The reaction [C8H18O3P]* + Mo(CO)6 → [C8H18O3P]Mo(CO)5* + CO at a full inhibitor layer of octylphosphonic acid (bound by OctPO3H2 → PC8H18O3* + ½ H2; 5.0 per nm²), less one molecule per cell, on pristine (100) surface of TiN (10 Pa gas pressure, 1.78 nm² cell) was studied in transition-state theory on optB88-vdW//r2SCAN+rVV10 (remark: not checked against measurements; from a constrained structure, not a true saddle; with estimated vibrations), where its Arrhenius activation energy for reaction from the adsorbed state (250 °C) equals 3.64 eV, its log10(k/s⁻¹) from the adsorbed state at 250 °C equals -24.5 and its log10 γ (γ = reaction probability per collision) at 250 °C equals -35.3.

Within transition-state theory on HSE06-D3(BJ)//r2SCAN+rVV10, the reaction Mo(PhEt)2 → Mo(PhEt)* + PhEt (Mo(PhEt)2 = bis(ethylbenzene)molybdenum) on monoclinic HfO$_{2}$(-111) chlorinated to 2.3 Cl/nm² at terminal sites and 6.9 Cl/nm² at bridging sites (10 Pa gas pressure, 1.31 nm² cell) (remark: r2SCAN+rVV10 missed its lab check on sticking probabilities; a lower path may exist; a spin crossing wasn't calculated; an electron probably moves on adsorption; includes the strain of a crowded layer; its electronic state is in doubt; the saddle may be that of another motion) is found to have an Arrhenius activation energy for reaction from the adsorbed state (250 °C) of 1.55 eV and a log10(k/s⁻¹) from the adsorbed state at 250 °C of -1.5.

Within transition-state theory on r2SCAN+rVV10, the reaction [C4H9S]* + MoCl5 → Cl* + [C4H9S]MoCl4 at a full inhibitor layer of butanethiol (bound by BuSH → C4H9S* + ½ H2; 5.3 per nm²) on tungsten (110) surface with an ordered (2×1) oxygen adlayer in three-fold hollows at half-monolayer coverage (10 Pa gas pressure, 1.70 nm² cell) (remark: not checked against measurements; a higher saddle may lie on the way; an inhibitor lifts off the surface, over an unknown barrier; each molecule is taken to wait as the bound ion; from a constrained structure, not a true saddle; the adsorbed precursor is ionized, so this holds only at about one per cell; with estimated vibrations) is found to have an Arrhenius activation energy for reaction from the adsorbed state (400 °C) of 1.58 eV, a log10 of the pre-exponential factor for the reaction from the adsorbed state in s⁻¹ at 400 °C of 12.4 and a log10(k/s⁻¹) from the adsorbed state at 400 °C of 0.6.

Within transition-state theory on optB88-vdW//r2SCAN+rVV10, the reaction O-H* + Ir(MeCp)(chd) → O-Ir(chd)* + MeCpH (Ir(MeCp)(chd) = (1,3-cyclohexadiene)(methylcyclopentadienyl)iridium) on amorphous SiO2 with 4.1 OH per nm² (1.45 nm² cell, gas at 10 Pa) (remark: r2SCAN+rVV10 missed its lab check on sticking probabilities; a lower path may exist; one patch of a glass that a learned potential made; the slab has a lower form) is found to have an Arrhenius activation energy for reaction from the adsorbed state (250 °C) of 1.52 eV, a log10(k/s⁻¹) from the adsorbed state at 250 °C of -1.5, a common logarithm of the rate coefficient for the reverse process (per second) at 250 °C of 3.4 and a log10 γ (γ = reaction probability per collision) at 250 °C of -8.2.

Within transition-state theory on optB88-vdW//r2SCAN+rVV10, the reaction Hf(NMe2)4 → C8H23HfN4* + H* (by C-H scission; Hf(NMe2)4 = tetrakis(dimethylamido)hafnium) at a full inhibitor layer of 1-hexene (bound by BuCHCH2 → C6H11* + ½ H2; 4.4 per nm²) on bare Ru(0001) surface (10 Pa gas pressure, 1.57 nm² cell) (remark: not checked against measurements; the inhibitors move aside, over an unknown barrier; with estimated vibrations) is found to have an Arrhenius activation energy for reaction from the adsorbed state (250 °C) of 2.57 eV, a log10(k/s⁻¹) from the adsorbed state at 250 °C of -16.2, a common logarithm of the rate coefficient for the reverse process (per second) at 250 °C of 6.8 and a log10 γ (γ = reaction probability per collision) at 250 °C of -27.1.

Within transition-state theory on rev-vdW-DF2//r2SCAN+rVV10, the reaction CoCp(CO)2 → Co(C5H5)(CO)* + CO* (CoCp(CO)2 = dicarbonyl(cyclopentadienyl)cobalt) at a full inhibitor layer of acetylacetone (enol) (bound by Hacac → C5H7O2* + ½ H2; 2.7 per nm²) on bare Cu(111) surface (10 Pa gas pressure, 1.48 nm² cell) (remark: not checked against measurements; a higher saddle may lie on the way; the inhibitors move aside, over an unknown barrier; with estimated vibrations) is found to have an Arrhenius activation energy for reaction from the adsorbed state (250 °C) of 0.34 eV, a log10(k/s⁻¹) from the adsorbed state at 250 °C of 9.8, a common logarithm of the rate coefficient for the reverse process (per second) at 250 °C of 9.5 and a log10 of the site-normalised forward rate (s⁻¹) at 250 °C, reverse step neglected of -0.7.

The reaction N-H* + HfCl4 → N-HfCl3* + HCl at a full inhibitor layer of (3-aminopropyl)triethoxysilane (bound by APTES → SiC9H22NO3* + H*; 1.7 per nm²) on a-Si$_{3}$N$_{4}$ slab terminated by NH$_{2}$ (4.3 nm⁻²) and NH (4.3 nm⁻²) (10 Pa gas pressure, 1.16 nm² cell) was studied in transition-state theory on optB88-vdW//r2SCAN+rVV10 (remark: not checked against measurements; its edge-sharing tetrahedra may be unusually reactive; one patch of a glass that a learned potential made; the reference layer relaxed to a lower form; the slab has a lower form; with estimated vibrations), where its Arrhenius activation energy for reaction from the adsorbed state (250 °C) equals 1.30 eV, its log10(k/s⁻¹) from the adsorbed state at 250 °C equals 0.6 and its log10 γ (γ = reaction probability per collision) at 250 °C equals -0.8.